Computed values

Crystal & Space group & Case & Functional & Remark & Result \\
\hline
AlN & - & Ca-Li pair (CaAl–LiAl) & HSE06 & the host may rearrange around Ca_Al–Li_Al(+2) & binding energy (positive if they attract) (Fermi level at the valence band's top) 0.93 eV \\
monoclinic HfO2 & P21/c & Ca on Hf's site next to interstitial Li & HSE06 & the host may rearrange around Ca_Hf–Li_i(+1); the host may rearrange around Ca_Hf(0) & binding energy (positive if they attract) (Fermi level at the host's own trapped hole's level) 0.16 eV \\
HfZrO4 & Pc & La-W pair (LaZr–WHf), chemically ordered alloy & r²SCAN & some electrons of La_Zr–W_Hf(-4) may be the host's own; some electrons of W_Hf(-3) may be the host's own & binding energy (positive if they attract) (La_Zr(-1) + W_Hf(-3) → La_Zr–W_Hf(-4)) -0.09 eV \\
4H-SiC & - & N-F pair (N_C–F_i) & HSE06 & - & binding energy (positive if they attract) (Fermi level at the valence band's top) -0.18 eV; binding energy (positive if they attract) (Fermi level at mid-gap) 0.88 eV; binding energy (positive if they attract) (Fermi level at the conduction band's bottom) 0.88 eV; binding energy (positive if they attract) (between neutral defects) 4.02 eV \\
beta-Ga2O3 & C2/m & In-Ga pair (In_Ga–Ga_i) & HSE06 & - & binding energy (positive if they attract) (Fermi level at the host's own trapped hole's level) 0.17 eV; binding energy (positive if they attract) (Fermi level at mid-gap) 0.17 eV; binding energy (positive if they attract) (Fermi level at the conduction band's bottom) 0.23 eV; binding energy (positive if they attract) (between neutral defects) 0.23 eV \\
wurtzite GaN & P63mc & C on N's site next to C on N's site & HSE06 & - & binding energy (positive if they attract) (C_N(+1) + C_N(+1) → C_N–C_N(+2)) 2.43 eV; binding energy (positive if they attract) (C_N(-1) + C_N(0) → C_N–C_N(-1)) 0.43 eV; binding energy (positive if they attract) (C_N(-1) + C_N(-1) → C_N–C_N(-2)) -0.47 eV \\
diamond cubic Si & Fd-3m & Ga on Si's site next to interstitial Cr & HSE06 & - & binding energy (positive if they attract) (Ga_Si(-1) + Cr_i(+1) + h⁺ → Ga_Si–Cr_i(+1)) 0.86 eV; binding energy (positive if they attract) (Ga_Si(-1) + Cr_i(+1) → Ga_Si–Cr_i(0)) 0.60 eV \\
GaP & - & Cd-H pair (Cd_Ga–H_i) & r²SCAN & - & binding energy (positive if they attract) (Cd_Ga(-1) + H_i(+1) → Cd_Ga–H_i(0)) 0.87 eV; binding energy (positive if they attract) (Cd_Ga(-1) + H_i(-1) → Cd_Ga–H_i(-2)) -0.40 eV \\
monoclinic ZrO2 & P21/c & Cl-vacancy pair (ClO–VO) & PBE0 & Cl_O–v_O(+5) may not be converged; the host may rearrange around Cl_O(+3) & binding energy (positive if they attract) (Cl_O(+3) + v_O(+2) → Cl_O–v_O(+5)) -0.18 eV \\
InGaZnO4 & P2/m & indium–oxygen divacancy (VIn–VO), chemically ordered alloy & HSE06 & the host may rearrange around v_In(0) & binding energy (positive if they attract) (between neutral defects) 4.54 eV \\
alpha-Al2O3 & R-3c & Cl on O's site next to Zn on Al's site & HSE06 & - & binding energy (positive if they attract) (Cl_O(+1) + Zn_Al(+1) → Cl_O–Zn_Al(+2)) 0.76 eV; binding energy (positive if they attract) (Cl_O(+1) + Zn_Al(0) → Cl_O–Zn_Al(+1)) 0.79 eV; binding energy (positive if they attract) (Cl_O(+1) + Zn_Al(-1) → Cl_O–Zn_Al(0)) 1.01 eV \\
rutile GeO2 & P42/mnm & Al on Ge's site next to N on O's site & r²SCAN & Al_Ge–N_O(+3) has rearranged away from the named sites; the host may rearrange around N_O(+4) & binding energy (positive if they attract) (Al_Ge(-1) + N_O(+4) → Al_Ge–N_O(+3)) 2.73 eV \\
GaAs & - & O-vacancy pair (OAs–VAs) & r²SCAN & O_As–v_As(-2) can rearrange into a lower defect; the host may rearrange around O_As–v_As(-2); O_As–v_As can rearrange into a lower defect; the host may rearrange around O_As(-1); v_As can rearrange into a lower defect & binding energy (positive if they attract) (O_As(-1) + v_As(-1) → O_As–v_As(-2)) 0.72 eV \\
quartz (SiO2) & P3221 & S-Zr pair (SO–ZrSi) & r²SCAN & the host may rearrange around S_O–Zr_Si(+2); S_O(+2) may not be converged; the host may rearrange around S_O(+2) & binding energy (positive if they attract) (S_O(+2) + Zr_Si(0) → S_O–Zr_Si(+2)) 2.22 eV \\
β-Si3N4 & P63/m & B on Si's site next to Si on N's site & PBE0 & B_Si–Si_N(0) can rearrange into a lower defect; B_Si–Si_N can rearrange into a lower defect & binding energy (positive if they attract) (B_Si(-1) + Si_N(+1) → B_Si–Si_N(0)) 1.72 eV \\
Ge & - & Al-Ga pair (AlGe–GaGe) & HSE06 & - & binding energy (positive if they attract) (Fermi level at mid-gap) -0.63 eV; binding energy (positive if they attract) (Fermi level at the conduction band's bottom) -0.63 eV \\